First-principles data

amorphous In-Ga-Zn oxide (In:Ga:Zn = 1:2:1), O atom (bonded to 3 Ga; 1.70 Å from the defect) at interstitial H (charge -1; as a hydroxyl; nearest metals Zn at 2.5 Å, Zn at 2.5 Å, Ga at 2.6 Å, Ga at 2.6 Å and Ga at 2.9 Å) by HSE06 on r2SCAN geometries (remark: such values missed their lab check; a learned potential made the glass; metals trap two of the electrons, and in HSE06 such forms are almost never as stable as charge +1; includes a lasting rearrangement of the glass) => C_Q (e²qQ/h) of ¹⁷O 4.85 MHz
the reaction SiH2I2* → SiHI2* + H* on Si-terminated tetragonal MoSi2(112) precovered with 2.4 (CH3)3CN per nm², 1.65 nm² cell by rev-vdW-DF2 (remark: the barrier may be too low, as DFT didn't follow the whole path) => Si–H distance in the transition state, breaking bond 1.89 Å, ν‡ (magnitude of the imaginary frequency, fixed slab) 718 cm^-1, net atomic Bader charges summed over the adsorbate in the transition state -0.50 e, E_ZPE(TS) − E_ZPE(IS) -0.13 eV
H-terminated Si(100)-(2×1) (one H per dimer atom), etch step (*Si)2(*SiH)SiF + HF(g) + H2O(g) → (*Si)(*SiH)SiF2 + *SiH + H2O(g) (HF breaking the Si-Si back bond, with H2O as the proton's relay; doped with P; P in place of a subsurface Si, two bonds from the site), 1.18 nm² cell by transition-state theory on rev-vdW-DF2//r2SCAN+rVV10 (remark: r2SCAN+rVV10 missed its lab check on barriers; a state is metallic, and so sensitive to the k-mesh; for very heavy doping, and the dopant's effect is uncertain by about 0.1 eV) => log₁₀ of the surface reaction rate constant k (s⁻¹) from the adsorbed state at 25 °C -5.8, log₁₀ of the surface reaction rate constant k (s⁻¹) from the adsorbed state at 250 °C 1.8, log₁₀ of the surface reaction rate constant k (s⁻¹) from the adsorbed state at 600 °C 5.9
cobalt monosilicide (CoSi) (P213, #198), freestanding (100) thin film (t = 1.75 nm), 32 atomic layers, both faces Co/Si-terminated and cut 0.87 Å above the next Co/Si layer, with 5.2 H atoms/nm² adsorbed in an ordered layer on the top face, 300 K, current along the more conductive in-plane <100> axis, by projection on atomic spheres by DFT-r2SCAN (remark: magnetic here, unlike the bulk, perhaps spuriously; functionals differ widely on its moments) => fraction of the ballistic conductance carried by layer 18 from the top (Si) 0.2 %, fraction of the ballistic conductance carried by layer 19 from the top (Si) 0.2 %, fraction of the ballistic conductance carried by layer 20 from the top (Co) 3.1 %, fraction of the ballistic conductance carried by layer 21 from the top (Co) 4.7 %, fraction of the ballistic conductance carried by layer 22 from the top (Si) 0.3 %, fraction of the ballistic conductance carried by layer 23 from the top (Si) 0.3 %
tantalum metal (Ta) (Im-3m, #229), Hf randomly substituted for Ta, 3.0 per 100 lattice sites by DFT-PBEsol => D_calc 17.0 g cm⁻³, volume change relative to the perfect crystal with the same number of lattice sites (uncertainty at least 0.5 percentage points) 0.5 %
a-SiO2, 2.1 –OSiMe3 + 2.1 –OH per nm², one impact of a neutral 25 eV Ar atom, incident along the normal, aimed at a point 0.1 Å from the highest Si atom, on a line that passes 1.55 Å from H 1.8 Å above the top and 1.67 Å from H 1.9 Å above the top, slab at 0 K by r2SCAN molecular dynamics (remark: the total energy wasn't well conserved; one trajectory, not a mean; a learned potential made the glass) => total kinetic energy of the atoms remaining at the end of the 400 fs trajectory 5.74 eV, change in potential energy ΔU at the end of the trajectory, t = 400 fs 10.67 eV, heat carried away to the surrounding material via damping during the entire 400 fs simulation 6.65 eV
dmap* + CH3CH2OH* → Hdmap* + CH3CH2O* on Cu(111), Hdmap: 1-dimethylamino-2-propanol, dmap: 1-dimethylamino-2-propoxide by rev-vdW-DF2 (remark: this method missed its lab check) => reaction barrier referenced to the separately adsorbed reactants 0.20 eV
Zn/Ti co-substituted GaN in the layered hexagonal phase, kept flat, with cation-site fractions of 8.33% and 8.33%, respectively, clamped to the wurtzite phase's (0001) plane at 0% biaxial strain, one quasi-random Ga40Zn4Ti4N48 cell by r2SCAN+rVV10 => mean Bader charge on Ga atoms 1.70 e, mean Bader charge on Zn atoms 1.12 e, mean Bader charge on Ti atoms 2.06 e, mean Bader charge on N atoms -1.68 e
α-aluminium oxide, Ru_Al, charge 0, spin 1/2, about C3 symmetry by DD-PBE0 on HSE06 geometries => spin population summed over all Al atoms 0.01 electrons, spin population summed over all O atoms 0.15 electrons, spin population summed over all Ru atoms 0.84 electrons
gallium(III) arsenide (GaAs), V_As-Ga_As complex, in its lowest form at each charge by DFT-HSE06 => formation energy change ΔE_form of the defect in charge state 0 for a -1.5% hydrostatic change in cell volume -54 meV, E_f(ε) − E_f(0) for charge state q = 0, biaxial strain ε = -2% in the (001) plane, most favorable orientation -160 meV, strain-induced shift in formation energy for the lowest-energy defect orientation, uniaxial stress along [110], -1% strain, q = 0 -106 meV, strain-induced shift in formation energy for the lowest-energy defect orientation, uniaxial stress along [110], +1% strain, q = 0 -56 meV
acid ionization [Ti(C2H4NO2)2(OH)2](aq) ⇌ H⁺(aq) + [TiO(C2H4NO2)2(OH)]⁻(aq), ligand, in any protonation state: glycinate by ωB97M-V/SMD//B3LYP-D4 with 12 explicit outer waters (remark: this method missed its lab check; the method's mean absolute error on like measurements is 1.6 log units) => acid dissociation exponent at 25 °C 3.9, standard Gibbs free energy of reaction at 25 °C 22.1 kJ mol⁻¹
TaCl5 on an isolated monolayer of WSe2, coverage 0.66 per nm², intact by r2SCAN+rVV10 => Q_Bader(adsorbate), net -0.05 e, adsorption-induced change in vacuum level, ΔE_vac -0.11 eV
silicon nitride wet-etch step in which H2O cleaves the Si-N bond of the model cluster SiF3-NHSi(NH2)3 in aqueous solution, 3 further explicit waters, in pure water, associative path by LC-ωPBE-D3(BJ)/SMD//B3LYP-D4 (remark: this method missed its lab check; in ωB97M-V/SMD it lies below a neighboring minimum, so is no barrier from that side) => ΔG(separated reactants → TS2) at 25 °C (H transfer) 3.1 kJ mol⁻¹
the gas-phase dissociative electron attachment e⁻ + TiCl3(dmp) → TiCl3 + dmp⁻, dmp: 3-dimethylaminopropyl by PBE0-D3(BJ)//ωB97X-D3(BJ) (remark: not checked against measurements) => thermochemical threshold E_th(0 K) 2.79 eV
5-atom bismuth nucleus on the clean TiC(100) surface, unreacted with the surface by r2SCAN+rVV10 (remark: this method missed its lab check; a larger cell may hold a lower, longer shape) => relative energy of the upright or heaped isomer with respect to the flat-lying isomer 1.16 eV
a-ZrO2/a-Al2O3 stack, O vacancy (charge 0; 0.1 Å into the amorphous Al2O3 from the interface; nearest its centre are Al at 1.7 Å, Zr at 2.1 Å and Zr at 2.2 Å) in a stack by PBEsol on HSE06 geometries (remark: atoms' shifts narrowly missed their lab check; one small model of the interface) => initial-state Al 2p BE with the defect minus that without it, for one atom 1.7 Å from the defect center -0.32 eV, initial-state Zr 3d BE with the defect minus that without it, for one atom 2.1 Å from the defect center -0.10 eV, initial-state Zr 3d BE with the defect minus that without it, for one atom 2.2 Å from the defect center 0.02 eV, initial-state O 1s BE with the defect minus that without it, for one atom 2.3 Å from the defect center 0.18 eV, initial-state O 1s BE with the defect minus that without it, for one atom 2.8 Å from the defect center 0.07 eV, initial-state O 1s BE shift due to the defect for the atom with the lower of 2 distinct values 2.9 Å from its center -0.25 eV
the aqueous cleavage of the Si-O bond of Si(CH2SiH3)(OH)2-OSiH3 (a cluster model of a low-k film or a silane's monolayer) by water (helped by H3PO4), 3 further explicit waters, etchant at 1 mol/L, associative path by ωB97M-V/SMD//B3LYP-D4 (remark: this method missed its lab check; the change with temperature is unreliable) => ΔG‡ at 80 °C (maximum rise in G from the reactants or any prior minimum) 107.6 kJ mol⁻¹, log10 of the Eyring rate constant per bond (s⁻¹) at 80 °C and 1 M etchant -3.1, ΔG‡ at 160 °C (maximum rise in G from the reactants or any prior minimum) 125.9 kJ mol⁻¹, log10 of the Eyring rate constant per bond (s⁻¹) at 160 °C and 1 M etchant -2.2
decomposition of chemisorbed or physisorbed SiClF2 to surface-bound SiClF and F on Co/Si-terminated CoSi2(110) by harmonic transition-state theory on r2SCAN+rVV10//rev-vdW-DF2 (remark: the same calculation in rev-vdW-DF2 missed its lab check on barriers) => log10 of the forward rate constant in s⁻¹ at 200 °C 8.3, log10 of the forward rate constant in s⁻¹ at 300 °C 9.1, log10 of the forward rate constant in s⁻¹ at 400 °C 9.7, log10 k_b (s⁻¹ per site, unit coverages) at 300 °C 11.2
non-crystalline In-Zn oxide of metal composition In:Zn = 2:1, In atom (bonded to 5 O at 2.06 to 2.38 Å), defect-free, quenched sample 4 by r2SCAN with semicore states (remark: such values missed their lab check, which had only other elements; a learned potential made the glass) => ¹¹⁵In quadrupolar coupling constant C_Q -350 MHz
H_i defect in amorphous In-Hf oxide, cation ratio In:Hf = 5:1, mean over sites by HISS + transition-state theory with r2SCAN prefactors (remark: a learned potential made the glass; not checked against measurements) => log10 of the intersite proton jump rate in Hz at 100 °C, lowest-barrier hop between O sites, charge state +1 3.9, log10 of the intersite proton jump rate in Hz at 250 °C, lowest-barrier hop between O sites, charge state +1 6.5, log10 of the intersite proton jump rate in Hz at 400 °C, lowest-barrier hop between O sites, charge state +1 7.9
magnesia (MgO) (Fm-3m, #225), knocked-on magnesium atom, bonded to 6 O, 184-atom cell at 0 K, kicked along [-1 -0.88 -0.23], 42° from pointing at a bonded neighbour, on a line that passes 0.6 Å from the Mg atom 2.9 Å ahead by r2SCAN molecular dynamics => maximum PKA displacement at a recoil energy of 11.9 eV 1.45 Å, maximum PKA displacement at a recoil energy of 14.3 eV 1.63 Å, maximum PKA displacement at a recoil energy of 17.2 eV 1.81 Å, maximum PKA displacement at a recoil energy of 20.6 eV 1.97 Å, maximum PKA displacement at a recoil energy of 24.8 eV 2.13 Å, maximum PKA displacement at a recoil energy of 29.7 eV 2.27 Å
indium aluminum arsenide (In3AlAs4) (P-43m, #215), Pd_Al, an ordered alloy by r2SCAN+rVV10 (remark: the spin is unsure) => N_unpaired (q = +2) 1, Pd local moment for q = +2 (PAW sphere) 0.20 μB
amorphous In-Ga-Zn oxide (In:Ga:Zn = 3:1:2), Zn atom (bonded to 4 O and 1 H; to 4 O without the defect; 1.84 Å from the defect) at an O vacancy holding one H (charge -1; as H on metal; the missing O was bonded to 1 In and 2 Zn; nearest metals Zn at 1.8 Å, Zn at 2.0 Å, In at 2.1 Å, In at 3.3 Å and Ga at 3.4 Å) by DFT-r2SCAN (remark: such values missed their lab check; a learned potential made the glass; it may ionize in a larger cell; metals trap two of the electrons, and in HSE06 such forms are almost never as stable as charge +1) => ⁶⁷Zn NMR quadrupolar coupling parameter C_Q -17.5 MHz, asymmetry η_Q of the quadrupole coupling tensor 0.72
H*-assisted removal of one ligand from Rh(acac)2* as Hacac* to leave Rh(acac)* on Rh(100), Hacac: acetylacetone (enol), acac: acetylacetonate by RPBE//rev-vdW-DF2 (remark: the saddle is only one stage's, and another may be higher; DFT didn't follow the whole path) => reaction barrier referenced to the separately adsorbed reactants 0.91 eV